Task: estimate the HSE result for Co on In's site in bixbyite In2O3 (Ia-3) (charge -1, spin 3/2, on the In site with 6 O at a mean 2.19 Å, about C2 symmetry, nucleus: In with 6 O at 2.11 to 2.25 Å, 3.83 Å from the atom with the most spin, mean of 2 alike) (remark: rough, as it's sensitive to the k-mesh; the isotropic part lacks core polarization).
Answer: ¹¹⁵In hyperfine A-tensor eigenvalue with the smallest absolute value 7.15 MHz, intermediate-magnitude principal value of the ¹¹⁵In hyperfine tensor 7.56 MHz and largest-magnitude principal value of the ¹¹⁵In hyperfine tensor 8.85 MHz

Task: estimate the HSE result for a Rh_Ga center in monoclinic InGaZnO4 (P2/m, no. 10) (Ga and Zn ordered in rows, charge 0, spin 1, about Cs symmetry, nucleus: In with 6 O at 2.16 to 2.24 Å, 3.67 Å from the atom with the most spin) (remark: the isotropic part lacks core polarization).
Answer: ¹¹⁵In hyperfine A-tensor eigenvalue with the smallest absolute value 1.77 MHz, intermediate-magnitude principal value of the ¹¹⁵In hyperfine tensor 1.90 MHz and largest-magnitude principal value of the ¹¹⁵In hyperfine tensor 3.18 MHz

Q: What does HSE give for an Au_In center in zinc-blende InP (charge +1, spin 3/2, about Td symmetry, nucleus: In with 4 P at 2.55 to 2.59 Å, 4.14 Å from the atom with the most spin, mean of 12 alike) (remark: the ground state is unsure; the isotropic part lacks core polarization)?
A: The ¹¹⁵In hyperfine A-tensor eigenvalue with the smallest absolute value is -13.9 MHz, the intermediate-magnitude principal value of the ¹¹⁵In hyperfine tensor is -22.9 MHz and the largest-magnitude principal value of the ¹¹⁵In hyperfine tensor is -23.5 MHz.